Calculated properties

Co diffusion by exchange with a vacancy in tetragonal molybdenum disilicide (I4/mmm) (on Si's site, paired with a vacancy of Si) was studied in optB86b-vdW on r²SCAN geometries (remark: the same calculation in r2SCAN missed its lab check; may not be converged with the cell's size; an upper bound), where its activation energy of diffusion at a fixed vacancy concentration equals 0.49 eV.
Within LDA, wurtzite ZnO with 2.08% of the anions replaced by Se (stress-free, Zn48O47Se cell, lowest unconstrained path found for polarization reversal in 48 formula units) (remark: not checked against measurements) is found to have a switching barrier of 63.2 meV per formula unit.
Within rev-vdW-DF2//r²SCAN+rVV10, the reaction Si-H* + Al(iBu)3 → Si-Al(iBu)2* + isobutane (ligand exchange on a hydrogen-ended surface) on 2×1-reconstructed Si(100) surface with each dimer atom capped by a single hydrogen atom (1.18 nm² cell) (remark: not checked against measurements; crowded by its periodic images) is found to have an activation barrier (from the adsorbed state) of 0.85 eV, a transition-state energy (relative to the separated reactants) of -0.01 eV, a reverse barrier (from the adsorbed products) of 1.33 eV and an overall barrier (largest rise from any state to a later one, desorption included) of 0.85 eV.
Hf₀.₅Zr₀.₅O₂ in the polar orthorhombic Pca2_1 phase (clamped to the polar phase's (101) plane at -3% biaxial strain, in its own lowest orientation, one quasi-random Hf16Zr16O64 cell) was studied in HSE06 on r²SCAN+rVV10 geometries (remark: not checked against measurements), where its highest filled level relative to the polar Pca21 film's (aligned at the anions) equals 0.00 eV and its lowest empty level relative to the polar Pca21 film's (aligned at the anions) equals 0.00 eV.
Within r2SCAN, H at a vacancy trap on the W sublattice of tetragonal tungsten disilicide (I4/mmm) (H next to 1 Si, including the vacancy's formation, H taken from H2 gas, removed W referred to the pure element) (remark: not checked against measurements; vacancy energies converge slowly with the cell's size in this crystal) is found to have a solution energy (without zero-point energy) of 3.93 eV and a solution energy (with zero-point energy) of 3.97 eV.
Within HSE06, Li on Ga's site in GaAl3P4 (P-43m) (an ordered alloy) (remark: not converged with the cell's size) is found to have a transition level above valence band (0/-1) of 0.47 eV, a transition level below conduction band (0/-1) of 1.84 eV, a transition level above valence band (-1/-2) of 0.81 eV and a transition level below conduction band (-1/-2) of 1.49 eV.
Within PBE0-D3(BJ)//ωB97X-D3(BJ), the gas-phase VOCl₃ + AlH(CH₃)₂ ligand-exchange product complex before dissociation into VH(O)Cl₂ and Al(CH₃)₂Cl (singlet) (remark: not checked against measurements) is found to have an enthalpy at 298 K relative to the separated reactants of -129.8 kJ/mol.
Within PBEsol ΔSCF on r²SCAN+rVV10 geometries, an N atom (bonded to 2 C and Hf; accepting an H bond from O; one of 4 alike) of intact adsorbed Hf(NEt2)4 on OH-terminated amorphous Al₂O₃ (7.2 OH nm⁻²) (coverage 0.45 per nm²) (remark: its lab check passed, but had no case like this; one small patch, and a learned potential made the glass; the surface is metastable, as it has a lower form; at best metastable, as a reacted form is lower) is found to have a core-level N 1s binding energy (from the vacuum level of the adsorbate-free surface, calibrated to one measured line) of 401.92 eV.
Within r2SCAN, an In atom (bonded to 5 O; 3.78 Å from the defect) at interstitial H (charge -1; as a hydroxyl; nearest metals In at 2.5 Å, Zn at 2.7 Å, Zn at 2.7 Å, In at 3.6 Å and Ga at 3.6 Å) in low-density a-InGaZnO₄ model with ρ = 4.75 g·cm⁻³ (remark: such values missed their lab check, which had only other elements; a learned potential made the glass; metals trap two of the electrons, and in HSE06 such forms are almost never as stable as charge +1; the sign means little, as η is near 1) is found to have a quadrupole coupling C_Q of ¹¹⁵In of -261 MHz and a field-gradient asymmetry η of 1.
Within r2SCAN, C diffusion along the coincidence interface of Cu(111) with N-terminated wurtzite AlN(000-1) (matched at 13:9 surface cells, rotated by 13.9°, AlN strained by -2.2% and -2.2%) (remark: this method missed its lab check; an idealized interface; the cell's two interfaces act on each other across the thin layer) is found to have a migration barrier of the interstitial C (along [-101]) of 0.67 eV and a migration barrier of the interstitial C (along [1-21]) of 0.67 eV.
*CHCN → *CH + *CN on the Al-terminated (100) facet of NiAl was studied in RPBE//rev-vdW-DF2, where its activation barrier from the adsorbed reactant equals 1.77 eV.
The nearest metal to an H on metal at an O vacancy holding two H (charge 0) in amorphous In-Ga-Zn oxide (In:Ga:Zn = 1:2:1) was studied in HSE06 on r²SCAN geometries (remark: such values missed their lab check; a learned potential made the glass; some sites include a lasting rearrangement of the glass), where its size of the quadrupole coupling C_Q of ⁶⁷Zn (mean over 4 sites where that is Zn) equals 23.1 MHz, its size of the quadrupole coupling C_Q of ⁶⁷Zn (lowest of 4 sites where that is Zn) equals 11.0 MHz, its size of the quadrupole coupling C_Q of ⁶⁷Zn (highest of 4 sites where that is Zn) equals 50.0 MHz, its scatter (1σ) of the size of the quadrupole coupling C_Q of ⁶⁷Zn (over 4 sites where that is Zn) equals 18.2 MHz, its size of the quadrupole coupling C_Q of ⁷¹Ga (mean over 9 sites where that is Ga) equals 19.0 MHz and its size of the quadrupole coupling C_Q of ⁷¹Ga (lowest of 9 sites where that is Ga) equals 9.1 MHz.
A Mn–P defect pair (MnGa–PN) in wurtzite gallium nitride (P6₃mc) (in its lowest form at each charge) was studied in r2SCAN (remark: not checked against measurements), where its relaxation volume (charge 0) equals 14.1 Å³, its slope of the formation energy with tensile biaxial strain in the (001) plane (charge 0) equals -371 meV/% and its slope of the formation energy with tensile strain under uniaxial stress along [100] (charge 0) equals -125 meV/%.
the reaction Al(Me-amd)(C2H5)2* → Al(C2H5)2* + Me-amd* on Al/Cu-terminated η2-CuAl(001) (axes b < c < a) (Me-amd: N,N'-dimethylacetamidinate) was studied in RPBE//rev-vdW-DF2, where its activation barrier from the adsorbed reactant equals 0.25 eV and its energy of the transition state relative to the gas-phase reactant equals 0.31 eV.
Within optB88-vdW//rev-vdW-DF2, HCN* → CH* + N* on Cl-precovered, Si-terminated NbSi₂(101̄2) (3.9 Cl/nm²) (1.53 nm² cell) (remark: the same calculation in rev-vdW-DF2 missed its lab check on clean surfaces' barriers; the barrier may be far too high, as the path may not begin at the reactant's lowest pose; any barrier to entering the layer is left out) is found to have an energy of the transition state relative to the gas-phase reactant of -0.94 eV.
thermal ALD of NiSi on Ni/Si-terminated NiSi(010) (axes b < a < c) from NiCp(NO), then SiH2I2 (doses: 10 Pa for 2 s then 100 Pa for 10 s, with 5 s purges) was studied in a mean-field microkinetic model on optB88-vdW//rev-vdW-DF2 (worse than guessing on published processes) (remark: this model missed its lab check; growth from the precursor alone may be false; the model has no sink for the precursor's carbon, so any that stays limits growth; some by-products' volatility is assumed; no growth of NiSi, with solid Si3N4 favoured; that may be false, as this functional puts deposition too far uphill), where its net Ni growth per cycle (100 °C) equals 0.00 atoms/nm², its net Si growth per cycle (100 °C) equals 0.00 atoms/nm², its net Ni growth per cycle (200 °C) equals 0.00 atoms/nm², its net Si growth per cycle (200 °C) equals 0.025 atoms/nm², its net Ni growth per cycle (300 °C) equals 0.0088 atoms/nm² and its net Si growth per cycle (300 °C) equals 0.017 atoms/nm².